DFT results

CdI2-type nickel ditelluride was studied in LDA, where its density of electronic states g(E) within roughly 0.2 eV on either side of the Fermi level equals 0.508 states/eV per atom and its average band velocity magnitude at E_F equals 6.310 10⁵ m/s.
Within GFN1-xTB (tight binding), ZrWS₃Se (P3m1, #156) (remark: doubtful: it relaxed to a cell whose proportions differ from the given one's by over 8%) is found to have a density of electronic states g(E) within roughly 0.2 eV on either side of the Fermi level of 0.415 states/eV per atom.
Within AM05, CoNiC2 (P4/mmm) (on the lattice of CoNiB2) is found to have a density of electronic states g(E) within roughly 0.2 eV on either side of the Fermi level of 0.651 states/eV per atom, an average band velocity magnitude at E_F of 4.311 10⁵ m/s, a spin polarization around the Fermi energy of -13.24 % and a maximum spin magnetic moment on a single atom of 0.704 μ_B.
Within MS2, the niobium aluminum phosphide Nb₆AlP (Pm-3, #200) is found to have a density of electronic states g(E) within roughly 0.2 eV on either side of the Fermi level of 1.076 states/eV per atom.
beta1-ZnNi (+0.5% uniaxial deformation along [110]) was studied in PBE, where its density of electronic states g(E) within roughly 0.2 eV on either side of the Fermi level equals 0.312 states/eV per atom, its E_strain equals 0.110 meV/atom and its uniaxial stress (+ tensile, − compressive) equals 0.510 GPa.
Within revPBE, InBe₃PSb₂ (P-6m2, #187) is found to have a density of electronic states g(E) within roughly 0.2 eV on either side of the Fermi level of 0.247 states/eV per atom.
ZrTa3AlC5 (R3m) (-2.25% uniaxial strain along [0001]) was studied in LAK, where its density of electronic states g(E) within roughly 0.2 eV on either side of the Fermi level equals 0.196 states/eV per atom.
bcc tantalum ((001) in-plane biaxial strain of +2%) was studied in PBE, where its density of electronic states g(E) within roughly 0.2 eV on either side of the Fermi level equals 1.395 states/eV per atom, its average band velocity magnitude at E_F equals 5.644 10⁵ m/s, its E_strain equals 10.62 meV/atom and its mean in-plane stress (negative in compression) equals 4.486 GPa.
Within LDA, copper aluminum ditelluride (R-3m, #166) is found to have a density of electronic states g(E) within roughly 0.2 eV on either side of the Fermi level of 0.479 states/eV per atom and an average band velocity magnitude at E_F of 5.674 10⁵ m/s.
InH₂F (P4/mmm, #123) (+1.5% strain along the [001] axis, no transverse cell relaxation) was studied in r2SCAN, where its density of electronic states g(E) within roughly 0.2 eV on either side of the Fermi level equals 0.059 states/eV per atom, its E_strain equals 2.178 meV/atom and its uniaxial stress (+ tensile, − compressive) equals 3.395 GPa.
Within PBEsol, PbSiGe₂ (P3m1, #156) (-2.25% uniaxial deformation along [11-20]) is found to have a density of electronic states g(E) within roughly 0.2 eV on either side of the Fermi level of 0.150 states/eV per atom, an average band velocity magnitude at E_F of 4.433 10⁵ m/s, an E_strain of 3.804 meV/atom and a uniaxial stress (+ tensile, − compressive) of -1.994 GPa.
Within PBE, HgSiBi2 (P3m1) (at 1.5 GPa) is found to have a density of electronic states g(E) within roughly 0.2 eV on either side of the Fermi level of 0.504 states/eV per atom and an average band velocity magnitude at E_F of 4.721 10⁵ m/s.
Within r2SCAN+SOC, intermetallic Li₂PdIn (F-43m, #216) (P = 5 GPa) is found to have a density of electronic states g(E) within roughly 0.2 eV on either side of the Fermi level of 0.332 states/eV per atom and an average band velocity magnitude at E_F of 9.696 10⁵ m/s.
Within PBE+D3(BJ), NaZnO4 (P2/m) (+1.5% uniaxial strain along [010]) is found to have a density of electronic states g(E) within roughly 0.2 eV on either side of the Fermi level of 0.778 states/eV per atom.
the tungsten molybdenum nitride WMoN₂ (P3m1, #156) was studied in PBEsol, where its density of electronic states g(E) within roughly 0.2 eV on either side of the Fermi level equals 0.656 states/eV per atom and its average band velocity magnitude at E_F equals 3.144 10⁵ m/s.
the bismuth titanium oxide BiTiO₃ (Pm-3m, #221) (P = 2 GPa) was studied in PBEsol, where its density of electronic states g(E) within roughly 0.2 eV on either side of the Fermi level equals 0.444 states/eV per atom.